Relaxed structures from a DFT study of the etch step *RuO2Cl + *Cl → RuO2Cl2(g) (the Ru is an adatom, and takes Cl from the terrace) on Ru(10-10) with 6.5 Cl per nm² on its terrace

They can include metastable forms and reference structures, such as a clean host or a free molecule. Learned potentials proposed many of the starting structures, and made any amorphous part.

A slab (Cl7O2Ru65), relaxed in r2SCAN+rVV10 with the first 32 atoms held:
74
Lattice="10.788 0 0 -5.394 8.5036 0 0 0 25" pbc="T T F"
Ru 0 1.063 6
Ru 2.697 1.063 6
Ru 5.394 1.063 6
Ru 8.091 1.063 6
Ru -2.697 5.315 6
Ru 0 5.315 6
Ru 2.697 5.315 6
Ru 5.394 5.315 6
Ru -1.349 3.189 6.779
Ru 1.349 3.189 6.779
Ru 4.046 3.189 6.779
Ru 6.743 3.189 6.779
Ru -4.045 7.441 6.779
Ru -1.348 7.441 6.779
Ru 1.349 7.441 6.779
Ru 4.046 7.441 6.779
Ru 1.349 1.063 8.336
Ru 4.045 1.063 8.336
Ru 6.743 1.063 8.336
Ru 9.44 1.063 8.336
Ru -1.349 5.315 8.336
Ru 1.349 5.315 8.336
Ru 4.046 5.315 8.336
Ru 6.743 5.315 8.336
Ru 0 3.189 9.114
Ru 2.697 3.189 9.114
Ru 5.394 3.189 9.114
Ru 8.091 3.189 9.114
Ru -2.697 7.441 9.114
Ru 0 7.441 9.114
Ru 2.697 7.441 9.114
Ru 5.394 7.441 9.114
Ru 0 1.063 10.708
Ru 2.699 1.06 10.717
Ru 5.394 1.063 10.724
Ru 8.09 1.066 10.717
Ru -2.696 5.315 10.719
Ru -0.029 5.322 10.667
Ru 2.698 5.315 10.678
Ru 5.424 5.307 10.666
Ru 1.332 3.199 11.432
Ru 4.062 7.43 11.432
Ru -1.348 3.176 11.476
Ru 4.053 3.192 11.473
Ru 6.741 3.203 11.463
Ru -1.346 7.427 11.463
Ru 1.342 7.437 11.474
Ru -4.045 7.454 11.477
Ru 4.067 1.029 13.014
Ru 9.43 1.044 12.999
Ru 1.358 1.083 12.999
Ru 6.72 1.099 13.015
Ru -1.322 5.299 12.996
Ru 1.388 5.305 12.958
Ru 4.007 5.324 12.957
Ru 6.717 5.33 12.996
Ru 0.025 3.202 13.755
Ru 2.699 3.225 13.785
Ru 8.065 3.202 13.757
Ru 5.362 3.25 13.821
Ru -2.671 7.428 13.755
Ru 0.033 7.379 13.822
Ru 2.695 7.404 13.784
Ru 5.37 7.428 13.755
O 3.977 3.708 15.231
Ru 2.688 5.313 15.178
O 1.418 6.922 15.234
Cl 4.024 0.161 15.375
Cl 9.483 0.205 15.36
Cl 1.304 1.914 15.358
Cl 6.764 1.966 15.374
Cl -1.325 4.419 15.362
Cl 6.716 6.21 15.361
Cl 2.611 5.239 17.441

A slab (Cl7O2Ru65), relaxed in r2SCAN+rVV10 with the first 32 atoms held:
74
Lattice="10.788 0 0 -5.394 8.5036 0 0 0 25" pbc="T T F"
Ru 0 1.063 6
Ru 2.697 1.063 6
Ru 5.394 1.063 6
Ru 8.091 1.063 6
Ru -2.697 5.315 6
Ru 0 5.315 6
Ru 2.697 5.315 6
Ru 5.394 5.315 6
Ru -1.349 3.189 6.779
Ru 1.349 3.189 6.779
Ru 4.046 3.189 6.779
Ru 6.743 3.189 6.779
Ru -4.045 7.441 6.779
Ru -1.348 7.441 6.779
Ru 1.349 7.441 6.779
Ru 4.046 7.441 6.779
Ru 1.349 1.063 8.336
Ru 4.045 1.063 8.336
Ru 6.743 1.063 8.336
Ru 9.44 1.063 8.336
Ru -1.349 5.315 8.336
Ru 1.349 5.315 8.336
Ru 4.046 5.315 8.336
Ru 6.743 5.315 8.336
Ru 0 3.189 9.114
Ru 2.697 3.189 9.114
Ru 5.394 3.189 9.114
Ru 8.091 3.189 9.114
Ru -2.697 7.441 9.114
Ru 0 7.441 9.114
Ru 2.697 7.441 9.114
Ru 5.394 7.441 9.114
Ru 0 1.063 10.708
Ru 2.701 1.059 10.717
Ru 5.395 1.062 10.724
Ru 8.091 1.066 10.717
Ru -2.695 5.315 10.718
Ru -0.028 5.322 10.671
Ru 2.698 5.315 10.678
Ru 5.424 5.306 10.664
Ru 1.333 3.198 11.435
Ru 4.063 7.431 11.431
Ru -1.346 3.176 11.475
Ru 4.054 3.192 11.473
Ru 6.741 3.204 11.461
Ru -1.344 7.427 11.466
Ru 1.342 7.438 11.475
Ru -4.045 7.454 11.478
Ru 4.068 1.03 13.014
Ru 9.43 1.042 12.998
Ru 1.358 1.083 12.999
Ru 6.719 1.105 13.014
Ru -1.323 5.298 12.996
Ru 1.389 5.308 12.959
Ru 4.009 5.325 12.957
Ru 6.716 5.33 12.996
Ru 0.024 3.2 13.754
Ru 2.701 3.219 13.783
Ru 8.063 3.204 13.756
Ru 5.362 3.256 13.825
Ru -2.668 7.426 13.756
Ru 0.033 7.379 13.821
Ru 2.697 7.402 13.779
Ru 5.367 7.425 13.756
O 3.976 3.708 15.23
Ru 2.649 5.304 15.175
O 1.425 6.917 15.24
Cl 1.304 1.896 15.338
Cl 4.03 0.16 15.374
Cl 9.482 0.202 15.364
Cl 6.766 1.967 15.377
Cl -1.325 4.417 15.358
Cl 6.72 6.215 15.367
Cl 2.087 4.779 17.318

A slab (Cl7O2Ru65), relaxed in r2SCAN+rVV10 with the first 32 atoms held:
74
Lattice="10.788 0 0 -5.394 8.5036 0 0 0 25" pbc="T T F"
Ru 0 1.063 6
Ru 2.697 1.063 6
Ru 5.394 1.063 6
Ru 8.091 1.063 6
Ru -2.697 5.315 6
Ru 0 5.315 6
Ru 2.697 5.315 6
Ru 5.394 5.315 6
Ru -1.349 3.189 6.779
Ru 1.349 3.189 6.779
Ru 4.046 3.189 6.779
Ru 6.743 3.189 6.779
Ru -4.045 7.441 6.779
Ru -1.348 7.441 6.779
Ru 1.349 7.441 6.779
Ru 4.046 7.441 6.779
Ru 1.349 1.063 8.336
Ru 4.045 1.063 8.336
Ru 6.743 1.063 8.336
Ru 9.44 1.063 8.336
Ru -1.349 5.315 8.336
Ru 1.349 5.315 8.336
Ru 4.046 5.315 8.336
Ru 6.743 5.315 8.336
Ru 0 3.189 9.114
Ru 2.697 3.189 9.114
Ru 5.394 3.189 9.114
Ru 8.091 3.189 9.114
Ru -2.697 7.441 9.114
Ru 0 7.441 9.114
Ru 2.697 7.441 9.114
Ru 5.394 7.441 9.114
Ru 0.005 1.064 10.706
Ru 2.697 1.067 10.719
Ru 5.398 1.06 10.716
Ru 8.087 1.068 10.706
Ru -2.694 5.319 10.717
Ru -0.022 5.319 10.677
Ru 2.714 5.307 10.672
Ru 5.422 5.31 10.674
Ru -1.351 3.177 11.468
Ru 1.341 3.225 11.464
Ru 4.056 3.181 11.476
Ru 6.741 3.199 11.451
Ru -1.34 7.428 11.472
Ru 1.347 7.43 11.468
Ru 4.054 7.425 11.458
Ru -4.043 7.454 11.472
Ru 4.011 5.303 12.944
Ru 4.069 1.02 13.016
Ru 1.354 1.089 12.996
Ru 6.721 1.083 12.996
Ru 9.443 1.06 12.99
Ru -1.358 5.287 12.99
Ru 6.708 5.326 12.993
Ru 1.345 5.354 13.068
Ru 8.062 3.195 13.743
Ru 2.713 7.448 13.701
Ru 5.387 7.439 13.75
Ru -0.023 3.173 13.757
Ru 2.719 3.175 13.8
Ru 5.353 3.244 13.808
Ru -2.696 7.439 13.756
Ru 0.067 7.414 13.779
O 0.944 5.954 14.969
Ru 2.826 5.314 15.165
Cl 9.424 0.215 15.31
O 4.045 3.719 15.252
Cl 4.077 0.102 15.39
Cl 1.305 1.946 15.386
Cl 6.758 1.98 15.377
Cl -1.4 4.389 15.353
Cl 6.711 6.228 15.366
Cl 3.39 6.072 17.227

A slab (Cl7O2Ru65, net moment 0.8 μB), relaxed in r2SCAN+rVV10 with the first 32 atoms held:
74
Lattice="10.788 0 0 -5.394 8.5036 0 0 0 25" pbc="T T F"
Ru 0 1.063 6
Ru 2.697 1.063 6
Ru 5.394 1.063 6
Ru 8.091 1.063 6
Ru -2.697 5.315 6
Ru 0 5.315 6
Ru 2.697 5.315 6
Ru 5.394 5.315 6
Ru -1.349 3.189 6.779
Ru 1.349 3.189 6.779
Ru 4.046 3.189 6.779
Ru 6.743 3.189 6.779
Ru -4.045 7.441 6.779
Ru -1.348 7.441 6.779
Ru 1.349 7.441 6.779
Ru 4.046 7.441 6.779
Ru 1.349 1.063 8.336
Ru 4.045 1.063 8.336
Ru 6.743 1.063 8.336
Ru 9.44 1.063 8.336
Ru -1.349 5.315 8.336
Ru 1.349 5.315 8.336
Ru 4.046 5.315 8.336
Ru 6.743 5.315 8.336
Ru 0 3.189 9.114
Ru 2.697 3.189 9.114
Ru 5.394 3.189 9.114
Ru 8.091 3.189 9.114
Ru -2.697 7.441 9.114
Ru 0 7.441 9.114
Ru 2.697 7.441 9.114
Ru 5.394 7.441 9.114
Ru 0.005 1.064 10.704
Ru 2.697 1.067 10.717
Ru 5.397 1.061 10.714
Ru 8.087 1.068 10.705
Ru -2.694 5.319 10.715
Ru -0.021 5.319 10.678
Ru 2.712 5.306 10.672
Ru 5.42 5.31 10.674
Ru -1.352 3.177 11.468
Ru 1.341 3.224 11.465
Ru 4.055 3.182 11.477
Ru 6.741 3.199 11.451
Ru -1.34 7.428 11.473
Ru 1.346 7.431 11.468
Ru 4.054 7.427 11.457
Ru -4.044 7.453 11.471
Ru 4.012 5.304 12.943
Ru 4.069 1.02 13.015
Ru 1.352 1.088 12.993
Ru 6.72 1.083 12.995
Ru 9.445 1.059 12.988
Ru -1.358 5.286 12.989
Ru 6.71 5.326 12.991
Ru 1.345 5.356 13.063
Ru 8.062 3.195 13.742
Ru 5.388 7.437 13.75
Ru 2.714 7.452 13.704
Ru -0.022 3.173 13.756
Ru 2.716 3.169 13.8
Ru 5.352 3.244 13.807
Ru -2.698 7.439 13.755
Ru 0.067 7.412 13.78
O 0.942 5.948 14.969
Ru 2.83 5.326 15.178
Cl 9.428 0.223 15.31
O 4.039 3.729 15.252
Cl 4.076 0.104 15.389
Cl 1.309 1.955 15.392
Cl 6.756 1.983 15.379
Cl -1.402 4.388 15.353
Cl 6.711 6.229 15.37
Cl 3.361 6.105 17.239

A slab (Cl7O2Ru65, net moment 0.4 μB), relaxed in r2SCAN+rVV10 with the first 32 atoms held:
74
Lattice="10.788 0 0 -5.394 8.5036 0 0 0 25" pbc="T T F"
Ru 0 1.063 6
Ru 2.697 1.063 6
Ru 5.394 1.063 6
Ru 8.091 1.063 6
Ru -2.697 5.315 6
Ru 0 5.315 6
Ru 2.697 5.315 6
Ru 5.394 5.315 6
Ru -1.349 3.189 6.779
Ru 1.349 3.189 6.779
Ru 4.046 3.189 6.779
Ru 6.743 3.189 6.779
Ru -4.045 7.441 6.779
Ru -1.348 7.441 6.779
Ru 1.349 7.441 6.779
Ru 4.046 7.441 6.779
Ru 1.349 1.063 8.336
Ru 4.045 1.063 8.336
Ru 6.743 1.063 8.336
Ru 9.44 1.063 8.336
Ru -1.349 5.315 8.336
Ru 1.349 5.315 8.336
Ru 4.046 5.315 8.336
Ru 6.743 5.315 8.336
Ru 0 3.189 9.114
Ru 2.697 3.189 9.114
Ru 5.394 3.189 9.114
Ru 8.091 3.189 9.114
Ru -2.697 7.441 9.114
Ru 0 7.441 9.114
Ru 2.697 7.441 9.114
Ru 5.394 7.441 9.114
Ru 0.001 1.063 10.707
Ru 2.7 1.059 10.715
Ru 5.395 1.062 10.722
Ru 8.091 1.066 10.716
Ru -2.695 5.315 10.716
Ru -0.028 5.322 10.67
Ru 2.698 5.315 10.677
Ru 5.425 5.307 10.663
Ru 1.333 3.198 11.435
Ru 4.062 7.431 11.431
Ru -1.346 3.177 11.475
Ru 4.054 3.193 11.473
Ru 6.741 3.204 11.461
Ru -1.345 7.427 11.466
Ru 1.342 7.438 11.475
Ru -4.045 7.454 11.478
Ru 4.068 1.03 13.014
Ru 9.429 1.043 12.996
Ru 1.358 1.083 12.998
Ru 6.719 1.105 13.013
Ru -1.322 5.299 12.995
Ru 1.389 5.308 12.958
Ru 4.01 5.324 12.956
Ru 6.716 5.33 12.994
Ru 0.023 3.201 13.753
Ru 2.701 3.219 13.783
Ru 8.064 3.204 13.755
Ru 5.361 3.255 13.822
Ru -2.668 7.426 13.755
Ru 0.033 7.379 13.821
Ru 2.698 7.402 13.778
Ru 5.367 7.424 13.755
O 3.978 3.71 15.229
Ru 2.649 5.303 15.174
O 1.424 6.918 15.238
Cl 1.304 1.897 15.337
Cl 4.028 0.161 15.376
Cl 9.482 0.201 15.364
Cl 6.767 1.968 15.376
Cl -1.326 4.416 15.36
Cl 6.718 6.215 15.369
Cl 2.08 4.778 17.315

A slab (Cl5Ru64, net moment 0.6 μB), relaxed in r2SCAN+rVV10 with the first 32 atoms held:
69
Lattice="10.788 0 0 -5.394 8.5036 0 0 0 25" pbc="T T F"
Ru 0 1.063 6
Ru 2.697 1.063 6
Ru 5.394 1.063 6
Ru 8.091 1.063 6
Ru -2.697 5.315 6
Ru 0 5.315 6
Ru 2.697 5.315 6
Ru 5.394 5.315 6
Ru -1.349 3.189 6.779
Ru 1.349 3.189 6.779
Ru 4.046 3.189 6.779
Ru 6.743 3.189 6.779
Ru -4.045 7.441 6.779
Ru -1.348 7.441 6.779
Ru 1.349 7.441 6.779
Ru 4.046 7.441 6.779
Ru 1.349 1.063 8.336
Ru 4.045 1.063 8.336
Ru 6.743 1.063 8.336
Ru 9.44 1.063 8.336
Ru -1.349 5.315 8.336
Ru 1.349 5.315 8.336
Ru 4.046 5.315 8.336
Ru 6.743 5.315 8.336
Ru 0 3.189 9.114
Ru 2.697 3.189 9.114
Ru 5.394 3.189 9.114
Ru 8.091 3.189 9.114
Ru -2.697 7.441 9.114
Ru 0 7.441 9.114
Ru 2.697 7.441 9.114
Ru 5.394 7.441 9.114
Ru 0 1.063 10.682
Ru 2.698 1.052 10.721
Ru 5.394 1.063 10.709
Ru 8.089 1.073 10.721
Ru -2.697 5.314 10.713
Ru -0.007 5.314 10.695
Ru 2.697 5.314 10.688
Ru 5.401 5.315 10.695
Ru -1.356 3.186 11.465
Ru 1.356 3.19 11.458
Ru 4.045 3.189 11.459
Ru 6.736 3.206 11.482
Ru -4.038 7.442 11.465
Ru -1.342 7.423 11.482
Ru 1.348 7.439 11.458
Ru 4.038 7.439 11.458
Ru 9.412 1.042 12.971
Ru 1.376 1.083 12.97
Ru 4.043 1.06 13.001
Ru 6.747 1.064 12.998
Ru -1.329 5.278 13.011
Ru 1.356 5.317 12.985
Ru 4.039 5.312 12.985
Ru 6.723 5.35 13.011
Ru 2.706 3.224 13.688
Ru 5.34 3.22 13.716
Ru 0.055 7.409 13.716
Ru 2.688 7.407 13.688
Ru 0.056 3.179 13.771
Ru 8.059 3.189 13.762
Ru -2.666 7.44 13.76
Ru 5.339 7.451 13.772
Cl -0.007 1.063 15.156
Cl -1.294 4.412 15.381
Cl 6.689 6.222 15.383
Cl 6.648 2.206 15.485
Cl -1.258 8.449 15.471

A slab (Cl7O2Ru65, net moment 0.7 μB), relaxed in r2SCAN+rVV10 with the first 32 atoms held:
74
Lattice="10.788 0 0 -5.394 8.5036 0 0 0 25" pbc="T T F"
Ru 0 1.063 6
Ru 2.697 1.063 6
Ru 5.394 1.063 6
Ru 8.091 1.063 6
Ru -2.697 5.315 6
Ru 0 5.315 6
Ru 2.697 5.315 6
Ru 5.394 5.315 6
Ru -1.349 3.189 6.779
Ru 1.349 3.189 6.779
Ru 4.046 3.189 6.779
Ru 6.743 3.189 6.779
Ru -4.045 7.441 6.779
Ru -1.348 7.441 6.779
Ru 1.349 7.441 6.779
Ru 4.046 7.441 6.779
Ru 1.349 1.063 8.336
Ru 4.045 1.063 8.336
Ru 6.743 1.063 8.336
Ru 9.44 1.063 8.336
Ru -1.349 5.315 8.336
Ru 1.349 5.315 8.336
Ru 4.046 5.315 8.336
Ru 6.743 5.315 8.336
Ru 0 3.189 9.114
Ru 2.697 3.189 9.114
Ru 5.394 3.189 9.114
Ru 8.091 3.189 9.114
Ru -2.697 7.441 9.114
Ru 0 7.441 9.114
Ru 2.697 7.441 9.114
Ru 5.394 7.441 9.114
Ru 0 1.063 10.688
Ru 2.694 1.059 10.718
Ru 5.394 1.063 10.711
Ru 8.095 1.067 10.719
Ru -2.697 5.315 10.715
Ru -0.028 5.31 10.678
Ru 2.697 5.315 10.679
Ru 5.423 5.32 10.678
Ru 4.074 3.186 11.442
Ru 1.319 7.444 11.442
Ru -1.35 3.188 11.462
Ru 1.358 3.195 11.465
Ru 6.735 3.197 11.477
Ru -4.044 7.441 11.462
Ru -1.34 7.432 11.477
Ru 4.037 7.434 11.465
Ru 1.326 1.055 12.969
Ru 4.038 1.07 12.996
Ru 6.75 1.055 12.996
Ru 9.464 1.07 12.969
Ru -1.32 5.3 13.002
Ru 1.354 5.35 12.957
Ru 4.04 5.28 12.957
Ru 6.714 5.328 12.999
Ru 2.686 3.212 13.704
Ru 8.086 3.2 13.74
Ru -2.695 7.43 13.74
Ru 2.707 7.418 13.704
Ru 5.379 3.234 13.808
Ru 0.016 7.397 13.808
Ru 0.082 3.247 13.888
Ru 5.315 7.382 13.891
Cl -0.003 1.064 15.156
Ru 2.698 5.314 15.187
Cl 3.899 0.341 15.305
Cl 6.894 1.785 15.306
O 1.632 3.593 15.308
O 3.764 7.036 15.307
Cl -1.469 4.326 15.441
Cl -3.925 6.314 15.451
Cl 4.597 4.064 15.979
Cl 0.803 6.569 15.978

A slab (Cl7O2Ru65, net moment 0.1 μB), relaxed in r2SCAN+rVV10 with the first 32 atoms held:
74
Lattice="10.788 0 0 -5.394 8.5036 0 0 0 25" pbc="T T F"
Ru 0 1.063 6
Ru 2.697 1.063 6
Ru 5.394 1.063 6
Ru 8.091 1.063 6
Ru -2.697 5.315 6
Ru 0 5.315 6
Ru 2.697 5.315 6
Ru 5.394 5.315 6
Ru -1.349 3.189 6.779
Ru 1.349 3.189 6.779
Ru 4.046 3.189 6.779
Ru 6.743 3.189 6.779
Ru -4.045 7.441 6.779
Ru -1.348 7.441 6.779
Ru 1.349 7.441 6.779
Ru 4.046 7.441 6.779
Ru 1.349 1.063 8.336
Ru 4.045 1.063 8.336
Ru 6.743 1.063 8.336
Ru 9.44 1.063 8.336
Ru -1.349 5.315 8.336
Ru 1.349 5.315 8.336
Ru 4.046 5.315 8.336
Ru 6.743 5.315 8.336
Ru 0 3.189 9.114
Ru 2.697 3.189 9.114
Ru 5.394 3.189 9.114
Ru 8.091 3.189 9.114
Ru -2.697 7.441 9.114
Ru 0 7.441 9.114
Ru 2.697 7.441 9.114
Ru 5.394 7.441 9.114
Ru -0.003 1.057 10.679
Ru 2.7 1.062 10.718
Ru 5.394 1.065 10.719
Ru 8.089 1.065 10.716
Ru -2.694 5.311 10.704
Ru -0.005 5.325 10.698
Ru 2.699 5.312 10.684
Ru 5.424 5.315 10.684
Ru -1.348 3.182 11.471
Ru 1.353 3.197 11.465
Ru 4.064 3.183 11.48
Ru 6.736 3.19 11.469
Ru -4.033 7.442 11.451
Ru -1.338 7.431 11.48
Ru 4.038 7.432 11.463
Ru 1.331 7.451 11.46
Ru 4.014 5.299 12.929
Ru 9.441 1.037 12.955
Ru 1.338 1.071 12.95
Ru 4.065 1.065 13.006
Ru 6.747 1.067 13.019
Ru -1.337 5.301 13.003
Ru 1.356 5.329 12.985
Ru 6.737 5.332 12.976
Ru 0 3.196 13.734
Ru 2.663 3.189 13.703
Ru 8.077 3.202 13.739
Ru -2.698 7.454 13.738
Ru 0.038 7.402 13.797
Ru 2.698 7.407 13.756
Ru 5.337 3.313 13.855
Ru 5.391 7.386 13.854
Cl -0.066 1.141 15.11
Cl 4.005 0.263 15.32
Ru 3.091 5.292 15.308
O 3.95 7.064 15.26
Cl 6.94 1.83 15.362
O 4.743 4.275 15.366
Cl -1.36 4.402 15.369
Cl -3.893 6.311 15.46
Cl 1.085 6.555 15.9
Cl 2.152 3.269 16.061

A slab (Cl7O2Ru65, net moment 0.2 μB), relaxed in r2SCAN+rVV10 with the first 32 atoms held:
74
Lattice="10.788 0 0 -5.394 8.5036 0 0 0 25" pbc="T T F"
Ru 0 1.063 6
Ru 2.697 1.063 6
Ru 5.394 1.063 6
Ru 8.091 1.063 6
Ru -2.697 5.315 6
Ru 0 5.315 6
Ru 2.697 5.315 6
Ru 5.394 5.315 6
Ru -1.349 3.189 6.779
Ru 1.349 3.189 6.779
Ru 4.046 3.189 6.779
Ru 6.743 3.189 6.779
Ru -4.045 7.441 6.779
Ru -1.348 7.441 6.779
Ru 1.349 7.441 6.779
Ru 4.046 7.441 6.779
Ru 1.349 1.063 8.336
Ru 4.045 1.063 8.336
Ru 6.743 1.063 8.336
Ru 9.44 1.063 8.336
Ru -1.349 5.315 8.336
Ru 1.349 5.315 8.336
Ru 4.046 5.315 8.336
Ru 6.743 5.315 8.336
Ru 0 3.189 9.114
Ru 2.697 3.189 9.114
Ru 5.394 3.189 9.114
Ru 8.091 3.189 9.114
Ru -2.697 7.441 9.114
Ru 0 7.441 9.114
Ru 2.697 7.441 9.114
Ru 5.394 7.441 9.114
Ru 0 1.059 10.706
Ru 2.692 1.07 10.681
Ru 5.392 1.055 10.726
Ru 8.084 1.063 10.707
Ru -2.705 5.314 10.695
Ru 0.005 5.321 10.693
Ru 2.722 5.311 10.679
Ru 5.394 5.31 10.702
Ru -1.365 3.183 11.431
Ru 1.339 3.208 11.45
Ru 4.052 3.179 11.462
Ru 6.753 3.197 11.474
Ru -4.045 7.445 11.476
Ru -1.34 7.42 11.49
Ru 1.362 7.446 11.497
Ru 4.037 7.44 11.462
Ru 4.013 5.297 12.946
Ru 4.045 1.049 12.968
Ru 9.444 1.049 12.988
Ru 1.364 1.089 12.95
Ru 6.752 1.072 13.013
Ru -1.382 5.296 13.011
Ru 1.357 5.346 12.972
Ru 6.719 5.324 12.999
Ru 0.004 3.183 13.704
Ru -0.012 7.43 13.745
Ru 5.368 7.41 13.732
Ru 5.365 3.169 13.758
Ru 8.185 3.207 13.763
Ru -2.722 7.443 13.755
Ru 2.698 7.372 13.827
Ru 2.702 3.259 13.908
O -1.704 4.645 14.924
Cl 2.531 0.952 15.128
Cl 9.64 0.332 15.319
Cl 6.815 1.894 15.327
O 1.131 3.496 15.278
Ru 0.24 5.237 15.297
Cl 6.644 6.145 15.344
Cl 4.219 3.873 15.704
Cl 2.239 6.317 15.953
Cl -0.736 7.258 16.03
